Simulation summary

Within SCAN, an O_{N} center (site 1 of 3) in Mg2TiSiN4 [Pmn21, orthorhombic] (1-in-16 replacement) is found to have a net spin moment of the cell of 1 μB and a largest spin moment on one atom of 0.803 μB.
Br substituting for Se in Hf5Se4 [I4/m] (1 in 12) was studied in DFT (PBEsol), where its density of states within about 0.4 eV of the Fermi level equals 0.459 states/eV per atom.
La4N2O(11-20) [R-3m, rhombohedral] (9.1 Å thick film) was studied in r2SCAN meta-GGA, where its density of states within about 0.2 eV of the Fermi level equals 0.546 states/eV per atom.
BaSrTe2 [R3m, rhombohedral] was studied in r²SCAN+D4, where its calculated smallest direct gap equals 2.587 eV.
The (10-10) surface of CaZnGe [P-62m] (6.0 Å film) was studied in DFT-LDA, where its density of states within about 0.2 eV of the Fermi level equals 0.756 states/eV per atom.
Hf2Ga5 [P4/mbm, tetragonal] was studied in r2SCAN meta-GGA, where its density of states within about 0.4 eV of the Fermi level equals 0.448 states/eV per atom.
A P_{S} center (next to 1 Hf and 2 Sn) in Hf2NbSnS8 [P2/m, monoclinic] (1-in-16 replacement) was studied in optB88-vdW, where its density of states within about 0.4 eV of the Fermi level equals 0.223 states/eV per atom.
An I_{Se} center (site 4 of 4) in InGa2TeSe2 [P1, triclinic] (1-in-12 replacement) was studied in MS1 (remark: doubtful: it includes the strain energy of another functional's geometry), where its substitution energy equals 1.49 eV.
The (100) surface of NaAgN2O4 [Fdd2] (7.7 Å film) was studied in HSE06 hybrid DFT, where its ionization potential equals 6.56 eV.
FrAg3S2 [P-3m1, trigonal] was studied in BEEF-vdW, where its calculated widest gap near the Fermi level equals 2.262 eV and its calculated gap between filled and empty levels equals 2.262 eV.
Within DFT (PBEsol), TiVMoCo(110) [F-43m, cubic] (6.3 Å thick film) is found to have a surface energy of 2.84 J/m².
A (100) film of In8Al (thickness ≈ 10 Å, Pb substituted for the outermost In) was studied in r2SCAN meta-GGA (remark: doubtful), where its density of states within about 0.2 eV of the Fermi level equals 0.448 states/eV per atom.
Within DFT (PBEsol), Ta3W4Mo(110) [P4/mmm, tetragonal] (9.0 Å thick film) (remark: doubtful) is found to have a density of states within about 0.2 eV of the Fermi level of 0.741 states/eV per atom.
P substituting for N (next to 3 Cr and 3 Ti) in CrTi2ZrN4 [R3m] (1 in 16) was studied in DFT (PBEsol), where its substitution energy equals 2.74 eV.
Within r2SCAN meta-GGA, the (010) surface of Ti3V2C5 [C2/m] (6.3 Å film) is found to have a density of states within about 0.2 eV of the Fermi level of 0.293 states/eV per atom.
Within r2SCAN meta-GGA, Ti4BiSb3 [R3] is found to have a density of 7.908 g/cm³, a mean distance to the nearest neighbour of 2.809 Å, a lattice constant a of 7.646 Å, a lattice constant c of 9.527 Å, a mean distance from Bi to its 13 nearest neighbours of 3.133 Å and a mean distance from Sb to its 13 nearest neighbours of 3.122 Å.